Simulation summary

- bare amorphous HfO2, C atom (in C2H5S; bonded to 3 H and C) of reacted EtSH (split into C2H5S (on Hf) and H (on O)), coverage 0.84 per nm²: HSE06 ΔSCF on r²SCAN+rVV10 geometries (remark: not checked against measurements; one small patch, and a learned potential made the glass; other products may be lower) E_b(C 1s) − E_b(1s of C bonded to 3 H and C in gaseous EtSH) -1.17 eV
- m-HfO₂(001) between two TaN(001) contacts, N atom (bonded to 1 Hf at 2.15 Å and 4 Ta at 2.26 to 2.32 Å; 2.7 Å from the defect's centre; 1.0 Å outside the electrode's outer plane) at interstitial H (1.8 Å into the monoclinic HfO2(001) from the electrode's outer plane) in a stack: LAK ΔSCF on r²SCAN geometries (remark: atoms' shifts narrowly missed their lab check; one small model of the interface; the stack has a lower, rebuilt form) N 1s BE (vs. E_F, calibrated to one measured line) 397.38 eV, N 1s XPS peak shift on the binding-energy scale, measured from the mean position inside the defect-free electrode -0.26 eV
- hydroxylated (0001) surface of α-quartz SiO₂ with 9.7 geminal silanol groups nm⁻², etch step (*O)2Si(OH)2 + HCl(g) + H2O(g) → (*O)2SiCl(OH) + H2O(g) + H2O(g) (HCl replacing OH, with H2O as the proton's relay), in-plane supercell area: 1.44 nm2: rev-vdW-DF2//r²SCAN+rVV10 (remark: r2SCAN+rVV10 missed its lab check on barriers; a higher saddle may lie on the way; the saddle covers only a later part of the step) activation energy E_a, referenced to the adsorbed state 1.21 eV, E_TS relative to the separated reactants 0.34 eV, effective barrier including desorption, defined as the largest rise from any state to a later state 1.35 eV
- beta-Si3N4 in P63/m, Hf on Si's site next to P on Si's site, in its lowest form at each charge: DD-r²SCAN (remark: not checked against measurements) lowest eigenvalue of the elastic dipole tensor in charge state -3, with the Fermi level at the VBM (positive for lattice expansion) 9.7 eV, middle of the three eigenvalues of the elastic dipole P, charge state q = -3, Fermi level pinned at the VBM, P > 0 for expansion 25.9 eV, elastic dipole tensor, max. principal value (q = -3, E_F at VBM, > 0 for expansion) 37.5 eV
- amorphous Ga-Zn oxide (Ga:Zn = 1:1), Zn atom (bonded to 3 O; to 4 O without the defect; 1.69 Å from the defect) at an O vacancy with one H 2.4 Å away (charge -1; as H on metal; the missing O was bonded to 1 Ga and 2 Zn; the metals nearest to the vacant site are Ga at 1.4 Å, Zn at 1.6 Å, Zn at 1.7 Å, Ga at 3.3 Å and Ga at 3.4 Å): LAK on r²SCAN geometries (remark: such values missed their lab check; a learned potential made the glass; metals trap two of the electrons) ⁶⁷Zn quadrupolar coupling constant C_Q -18.4 MHz
- OsAl in Pm-3m, free-standing 0.57 nm diameter [110] nanowire, 8 atoms per repeat, as Al4Os4, 300 K, current along the wire: PBEsol on rescaled r²SCAN geometries (remark: not checked against measurements; partly reconstructed from the ideal cut; very sensitive to the Fermi level) conductance in the ballistic limit (Fermi energy shifted by -0.2 eV) 2.06 G₀, conductance in the ballistic limit (Fermi energy shifted by -0.1 eV) 2.26 G₀, conductance in the ballistic limit (Fermi energy shifted by +0.1 eV) 1.27 G₀, conductance in the ballistic limit (Fermi energy shifted by +0.2 eV) 3.61 G₀
- the reaction CH3CH(CH3)NCHCH3* → CH3CH(CH3)NCCH3* + H* on Co/Si-terminated CoSi2(110): r²SCAN+rVV10//rev-vdW-DF2 (remark: the same calculation in rev-vdW-DF2 missed its lab check) forward activation barrier from the adsorbed reactant 0.44 eV, transition-state energy referenced to the vapor-phase reactant -1.44 eV
- a-HfO₂/a-SiO₂ stack, O atom (bonded to 2 Si at 1.71 to 1.72 Å and 1 Hf at 2.32 Å; 6.2 Å from the defect's centre; 1.4 Å into the amorphous SiO2 from the interface) at interstitial H (charge +1; 1.3 Å into the amorphous HfO2 from the interface) in a stack: r²SCAN ΔSCF on HSE06 geometries (remark: atoms' shifts narrowly missed their lab check; one small model of the interface; includes a wider rearrangement of the stack) O 1s chemical shift relative to the same atom in the absence of the defect 0.29 eV